At the rev-vdW-DF2//r2SCAN+rVV10 level, the etch step (*Si)2SiBr2 + HBr(g) → (*Si)SiBr3 + *SiH (HBr breaking the Si-Si back bond; once the site has reacted with 1 Br2) on Si(100)-(2×1), with one Br on each dimer atom (1.18 nm² cell) (remark: r2SCAN+rVV10 missed its lab check on barriers; a higher saddle may lie on the way; a lower path may exist; includes the strain of a crowded layer; one ligand starts as a bridge to another atom; other bonds change too; the saddle covers only a later part of the step; the saddle covers only part of the step) shows an energy barrier for the back reaction of 1.75 eV.

According to rev-vdW-DF2//r2SCAN+rVV10, the reaction O-H* + SiMe3(NMe2) → O-SiMe3* + HNMe2 (first ligand exchange) on hydroxylated anatase TiO2(001), with 4.7 terminal OH per nm² (1.28 nm² cell) (remark: r2SCAN+rVV10 missed its lab check on barriers; a barrierless path may exist; a higher saddle may lie on the way; a lower path may exist; the saddle covers only a later part of the step; the saddle covers only part of the step) has an activation energy of the reverse reaction starting from the adsorbed products of 0.93 eV.

According to rev-vdW-DF2//r2SCAN+rVV10, the reaction O-La(iPrCp)2* + O3 → O-La(iPrCp)(iPrCpO3)* (oxidant's insertion; following O-H* + La(iPrCp)3 → O-La(iPrCp)2* + iPrCpH; the grafted La is bonded to two O and two OH of the surface) on α-cristobalite SiO2(101) with 4.9 single silanols per nm² (1.63 nm² cell) (remark: not checked against measurements; a barrierless path may exist; a higher saddle may lie on the way; one determinant describes ozone poorly; other bonds change too; the reference surface relaxed to a lower form) has an activation energy for the back reaction of 2.36 eV.

According to r2SCAN+rVV10, the etch step *Al + *OH + HF(g) + HF(g) → *Al-F + HF(g) + H2O(g) (HF turning OH into H2O, with a second HF as the proton's relay) on α-Al₂O₃(0001) (hydroxylated, 15.3 μ-OH nm⁻²) (surface area of 1.37 nm² per cell) (remark: not checked against measurements; a barrierless path may exist; a higher saddle may lie on the way; a lower path may exist; a surface atom is also pulled from its site; the saddle covers only a later part of the step; the saddle covers only part of the step) has an Ea,rev (from the adsorbed products) of 0.56 eV.

According to HSE06-D3(BJ)//r2SCAN+rVV10, the reaction H* + H* → H2(g) (recombinative desorption) at two neighbouring top atoms (In-H and In-H) on H-covered (0001) surface of InN (H adatoms at 0.75 per surface atom, 1.30 nm² cell) (remark: r2SCAN+rVV10 missed its lab check on barriers; its electronic state is in doubt) has an activation energy of the reverse reaction starting from the adsorbed products of 0.67 eV.

According to rev-vdW-DF2//r2SCAN+rVV10, the reaction PH2* + H* → PH* + H2(g) (elimination from an adsorbed fragment; the group's H leaves with the other site's H) at two bonded surface atoms (Ge-PH2 and Ge-H) on otherwise H-covered Ge(110) (1.36 nm² cell) (remark: not checked against measurements; the path's product lies well above the lowest) has an activation energy of the reverse reaction starting from the adsorbed products of -0.06 eV.